Computed values

Compound	Case	Functional	Remark	Result
α-cristobalite SiO2(101) with 4.9 single silanols per nm²	band of the O-H stretch of hydrogen-bonded OH2 bonded to La (one mode per cell) at the reacting site after the step La-O-H* + Hf(NMe2)4 → La-O-Hf(NMe2)3* + HNMe2 (earlier: LaCp3 binds at O-H and loses Cp as CpH, then H2O replaces the grafted group's Cp with OH, releasing CpH (twice)), 1.6 nm² cell	rev-vdW-DF2	not checked against measurements; other bonds also changed, which the equation doesn't show; the product may have lower forms	IR band intensity per simulation cell (electric field along the surface normal) 310 km/mol
hydroxylated (-111) surface of monoclinic HfO2 with 2.3 terminal OH/nm² and 2.3 bridging OH/nm²	band of the bend of OH bonded to two Hf (the highest in wavenumber of 4 such; one mode per cell) at the reacting site after the step O-H* + RuCp2 → O-Ru(C5H5)* + CpH, in-plane cell area of 1.3 nm²	PBEsol	not checked against measurements; the product may have lower forms; rough, from few k-points	in-plane infrared intensity Ix + Iy per cell 110 km/mol